Simulation summary

Q: What does ωB97X-D3(BJ) give for the exchange reaction BBr(CH2CH3)2(g) + Zn(C2H5)2(g) → B(CH2CH3)3(g) + Zn(C2H5)Br(g)?
A: The molar activation entropy from infinitely separated reactants along the singlet reaction path at 1 bar and 298 K is -204.3 J/(mol K) and the ΔZPVE from the separated reactants to the singlet TS is 6.1 kJ mol⁻¹.

Q: What does harmonic transition-state theory on r2SCAN+rVV10//rev-vdW-DF2 give for the reaction Ni(tmeda)Cl2* → Ni(tmeda)Cl* + Cl* on Ni/Si-terminated NiSi(111) precovered with 2.6 Si per nm² (1.54 nm² cell, tmeda: tetramethylethylenediamine) (remark: the same calculation in rev-vdW-DF2 missed its lab check on clean surfaces' barriers; an adsorbed state may be short-lived; the surface itself rearranges; may be too fast, as any rise to the separated fragments isn't counted; may be bound too weakly, as this method favours another spin; further bonds break past the saddle)?
A: The log10 of the forward rate constant in s⁻¹ at 200 °C is 10.2, the log10 of the forward rate constant in s⁻¹ at 300 °C is 10.5 and the log10 of the forward rate constant in s⁻¹ at 400 °C is 10.8.

Q: What does r2SCAN+rVV10//rev-vdW-DF2 give for the reaction MoCp2* + O* → Mo(cyclo[CCHCHCHCH])(Cp)* + OH* on Mo(111) (remark: this method puts whole depositions too far uphill; an adsorbate's ring lies on the surface, and has nearly left its metal)?
A: The reaction energy at infinite separation of the adsorbed species is 0.22 eV.

Task: estimate the rev-vdW-DF2 result for Ir(acac)3 adsorbed on Ir(100) (acac: acetylacetonate) (remark: this method missed its lab check on binding energies).
Answer: free energy of adsorption with harmonic vibrational contributions at 200 °C and 10 Pa -1.35 eV, free energy of adsorption with harmonic vibrational contributions at 300 °C and 10 Pa -0.97 eV and free energy of adsorption with harmonic vibrational contributions at 400 °C and 10 Pa -0.60 eV

Task: estimate the HSE06-D3(BJ)//r2SCAN+rVV10 result for the reaction O-Hf(C5H5)(NMe2)2* + O → O-HfO(C5H5)(NMe2)* + NMe2 (ligand's substitution by a radical; following O-H* + HfCp(NMe2)3 → O-Hf(C5H5)(NMe2)2* + HNMe2; the grafted Hf is bonded to one O of the surface) on (101) face of α-cristobalite (SiO2) bearing 4.9 single silanols (≡Si–OH) per square nanometre (computational cell spanning 1.63 nm^2) (remark: not checked against measurements).
Answer: reaction energy after byproduct desorption, relative to the separated reactants -2.15 eV

Task: estimate the r²SCAN result for Be migration by the vacancy mechanism in Ti in P63/mmc (on Ti's site, paired with a vacancy of Ti) (remark: not checked against measurements).
Answer: migration barrier within the (001) plane 1.07 eV, upper bound on the 3D migration barrier 1.28 eV, E_saddle,max (solute hops) − E_min (solute–vacancy pair) 1.07 eV and binding energy of the solute–vacancy pair (positive values mean binding) 0.04 eV

Q: What does r2SCAN+rVV10 give for Pd on Ge's site in Ge4SeS3 in P-1 (an ordered alloy, on the 2i site with 2 S + 1 Se neighbours at a mean 2.48 Å)?
A: The Bader charge on Pd for defect charge state q = 0 is 0.30 e, the Bader charge on Pd for defect charge state q = -1 is 0.16 e and the Bader charge on Pd for defect charge state q = -2 is 0.00 e.

Task: estimate the HSE06 result for Cd substituting for Ti (Cd(Ti)) in rhombohedral BaTiO3 in R3m (remark: a further charge may be stable).
Answer: highest thermodynamically stable charge state 0.00 e and lower end of the stable charge-state range -2 e

Q: What does r2SCAN+rVV10 give for one Sn atom on a substrate-free 1H-MoTe2 single layer with an isolated Te vacancy in the upper atomic plane of Te (adatom arriving from the upper side, at its relaxed position) (remark: this method missed its lab check)?
A: The h above the central plane of the sheet is 2.24 Å.

Task: estimate the LAK with a full core hole on r2SCAN geometries result for the O atom (of those within 4 Å) whose 1s level changes most at an O vacancy (charge 0) in InGaZnO4 in a low-density amorphous state at 4.75 g/cm³ (remark: such values missed their lab check; a learned potential made the glass; some sites aren't minima in HSE06; some sites include a lasting rearrangement of the glass).
Answer: mean O K-edge absorption centroid energy of the 5 O atoms bonded to 2 In and 1 Zn (window 528–548 eV, broadening 1 eV, energy scale calibrated to the measured peak of ZnO) 538.28 eV, site-averaged O K-edge XANES centroid for O coordinated by 1 In + 1 Ga + 1 Zn (6 sites, range 528–548 eV, broadening 1 eV, aligned to the experimental ZnO peak) 538.39 eV, O K-edge onset shift relative to the same atom without the defect, averaged over 32 sites -0.42 eV, change in onset energy of an atom's O K-edge absorption on introducing the defect, lowest of 32 sites -1.41 eV, O K-edge absorption onset shift relative to the same atom without the defect, maximum over 32 sites 0.22 eV and SD (1σ) of the shift in O K-edge XANES onset energy over 32 sites 0.38 eV

Task: estimate the LAK on r2SCAN geometries result for an O atom (bonded to 3 Ga; 2.74 Å from the defect) at an O vacancy holding one H (charge -1; as H on metal; the missing O was bonded to 2 Ga and 1 Zn; nearest metals Zn at 1.6 Å, Ga at 1.7 Å, Ga at 1.9 Å, Ga at 3.2 Å and Ga at 3.2 Å) in amorphous oxide with a metal composition of In:Ga:Zn = 1:4:1 (remark: such values missed their lab check; a learned potential made the glass; metals trap two of the electrons, and in HSE06 such forms are almost never as stable as charge +1).
Answer: ¹⁷O quadrupolar coupling constant C_Q 5.71 MHz

Q: What does r2SCAN+rVV10 on rescaled rev-vdW-DF2 geometries give for Co/Si-terminated CoSi2(110) with one Si atom 3.8 Å below the surface replaced by Ni (remark: the same calculation in rev-vdW-DF2 missed its lab check on pure metals)?
A: The substitutional defect formation energy E_f (μ_Ni from ferromagnetic bulk Ni, μ_Si from bulk Si) is 1.21 eV.

Q: What does transition-state theory with Eckart tunneling on r2SCAN-D4//ωB97X-D3(BJ) give for the vapor-phase conversion of ScCl3 to Sc(CH3C(O)O)Cl2 by protonolysis with CH3C(O)OH (byproduct HCl) (remark: the same calculation in ωB97M-V missed its lab check on rates; in ωB97M-V at 300 °C it's limited by collisions, so only an upper bound; overstated, as the saddle lies below the reactants)?
A: The log10 of the bimolecular rate constant in cm³/(molecule·s) at 100 °C (high-pressure limit) is -9.5, the log10 of the bimolecular rate constant in cm³/(molecule·s) at 200 °C (high-pressure limit) is -9.4, the log10 of the bimolecular rate constant in cm³/(molecule·s) at 300 °C (high-pressure limit) is -9.4 and the log10 of the bimolecular rate constant in cm³/(molecule·s) at 400 °C (high-pressure limit) is -9.4.

Task: estimate the r²SCAN result for an In atom (neighbours O at 2.12, 2.13, 2.15, 2.16 and 2.19 Å; H at 1.94 Å; nearest metal In at 2.98 Å; 1.94 Å from the defect) at an O vacancy holding one H (charge +1; as H on metal; the missing O was bonded to 4 In; nearest metals In at 2.1 Å, In at 2.3 Å, In at 2.5 Å, In at 2.6 Å and Ga at 3.3 Å) in amorphous oxide with a metal composition of In:Ga:Zn = 4:1:1 (remark: not checked against measurements; a learned potential made the glass; without the cell's charged background, about 0.2 eV higher per unit of positive charge; with the core hole its sign may differ).
Answer: In 1s BE shift (initial state only) vs. mean In BE of the defect-free film 0.24 eV and initial-state contribution to the In 1s binding energy shift, referenced to the same atom with no defect present 0.38 eV

Task: estimate the r²SCAN result for Cl at a vacancy of Al near Al on Cu's site in tetragonal CuAl2 in I4/mcm.
Answer: Cl offset from the closest perfect-lattice Al site 1.32 Å

Task: estimate the LAK on r2SCAN geometries result for an O atom (neighbours Ga at 1.93 Å (which has 3 O), Zn at 1.98 Å (4 O), Zn at 2.02 Å (4 O), Zn at 2.05 Å (4 O); 3.9 Å from the defect) at an O vacancy holding one H (charge -1; as H on metal; the missing O was bonded to 1 Ga and 3 Zn; nearest metals Ga at 1.8 Å, Zn at 2.0 Å, Zn at 2.0 Å, Zn at 2.6 Å and In at 3.3 Å) in amorphous oxide with a metal composition of In:Ga:Zn = 1:3:6 (remark: such values missed their lab check; a learned potential made the glass; it may ionize in a larger cell; metals trap two of the electrons, and in HSE06 such forms are almost never as stable as charge +1).
Answer: ¹⁷O quadrupolar coupling constant C_Q 1.54 MHz and asymmetry η_Q of the quadrupole coupling tensor 0.67

Task: estimate the RPBE ΔSCF on r2SCAN+rVV10 geometries result for a Ru atom (bonded to 3 Ta of the surface) of reacted RuO4 (split into Ru (on Ta) and 4 × O (on Ta)) on bare θ-TaN(0001), ending in Ta (1.12 nm⁻² coverage) (remark: its lab check passed, but had no case like this; the surface is metastable, as it has a lower form; its calibration, in a metal, may not carry over; other products may be lower; less sure for a transition metal in a compound).
Answer: Ru 3d5/2 binding energy (referenced to the Fermi level, calibrated to one measured line) 279.11 eV

Task: estimate the ωB97M-V/SMD//B3LYP-D4 result for aqueous Sn-O scission with OH⁻ as the etching species (Sn(OH)-OSnOH cluster for SnO) (hydrolysis in 1 M etchant with 3 extra explicit solvent waters) (remark: this method missed its lab check; rough, as its top isn't a saddle; the metal has fewer neighbors than in many solids, so may react far more easily than its film; the metal may hold too few waters; ωB97M-V's barriers on metals are below measured ones; forms with a further bridge, which can be much lower, were left out).
Answer: gas-phase electronic contribution to ΔG‡ at 25 °C 60.6 kJ mol⁻¹, continuum solvation component of the Gibbs free energy barrier at 25 °C -21.9 kJ mol⁻¹, zero-point component ΔE_ZPE of the Gibbs activation energy at 25 °C -6.3 kJ mol⁻¹, thermal enthalpy term in the activation free energy at 25 °C 0.5 kJ mol⁻¹ and entropy term (-TΔS) of the free energy barrier at 25 °C -2.1 kJ mol⁻¹

Q: What does PBE0-D3(BJ)/SMD//B3LYP-D4 give for the aqueous cleavage of the Si-Cl bond of Si(SiH3)3-Cl (a cluster model of silicon after a halogen's etch) by HF2⁻ (4 further explicit waters, etchant at 1 mol/L, associative path) (remark: this method missed its lab check; rough, as its top isn't a saddle)?
A: The ΔG‡ at 25 °C (maximum rise in G from the reactants or any prior minimum) is 29.9 kJ mol⁻¹ and the log10 of the Eyring rate constant per bond (s⁻¹) at 25 °C and 1 M etchant is 7.6.

Q: What does r2SCAN + transition-state theory give for vacant O site in amorphous In–Ga–Zn oxide (In:Ga:Zn = 10:1:1) (177-atom supercell, sample 7) (remark: a learned potential made the glass; not checked against measurements; the highest saddle's energy is only estimated; corrected for the glass's own relaxation)?
A: The log D (base 10, D in cm²/s) at 200 °C with E_F pinned at the CBM and trapping in the 0 charge state is -14.6.

Task: estimate the PBEsol result for interstitial F at the coincidence interface of Al3Sc(111) with N-terminated WC-type TaN(0001) (one solute atom per 0.87 nm², matched at 1:4 surface cells, rotated by 0°, TaN strained by -1.6% and -1.6%) (remark: not checked against measurements; an idealized interface, with no sites tried inside the TaN).
Answer: interstitial segregation energy from bulk Al3Sc at the lowest-energy segregation site (negative if exothermic) -0.98 eV

Task: estimate the ωB97M-V//ωB97X-D3(BJ) result for the gas-phase protolysis SiH(N(CH3)2)(OCH3)2 + CH3OH → Si(N(CH3)2)(OCH3)3 + H2.
Answer: Eckart tunneling correction factor for the highest transition state at 100 °C 2.4, Eckart tunneling correction factor for the highest transition state at 200 °C 1.7, Eckart tunneling correction factor for the highest transition state at 300 °C 1.4 and Eckart tunneling correction factor for the highest transition state at 400 °C 1.3

Q: What does HSE06 give for a Hf–Sc defect pair (Hf(Al)–Sc(Al)) in wurtzite AlN in P63mc (charge -1, spin 1, about Cs symmetry, nucleus: Hf with 5 N at 2.05 to 2.79 Å, part of the defect and with the most spin)?
A: The local spin population from Voronoi analysis is 0.659 electrons, the s contribution to the site's PAW-sphere spin magnetisation is 0.006 electrons, the N_p↑ − N_p↓ in the atom's PAW sphere is 0.008 electrons and the d contribution to the site's PAW-sphere spin magnetisation is 0.498 electrons.

Q: What does r2SCAN+rVV10 give for a shorted capacitor of polar (Pca21) ZrO2 (001) between Mo(110) electrodes (8 cation planes thick, bcc Mo strained to fit the film, abrupt single-domain model, polarization counted from cubic fluorite, with 1/2 O added for each outermost cation at its top interface, polarized toward the top interface, planes counted from the interface that the polarization points away from) (remark: not checked against measurements)?
A: The out-of-plane polar offset Δz(cation–anion) at cation plane 2 is 0.27 Å, the out-of-plane polar offset Δz(cation–anion) at cation plane 3 is 0.28 Å, the out-of-plane polar offset Δz(cation–anion) at cation plane 4 is 0.29 Å, the out-of-plane polar offset Δz(cation–anion) at cation plane 5 is 0.29 Å, the out-of-plane polar offset Δz(cation–anion) at cation plane 6 is 0.29 Å and the out-of-plane polar offset Δz(cation–anion) at cation plane 7 is 0.29 Å.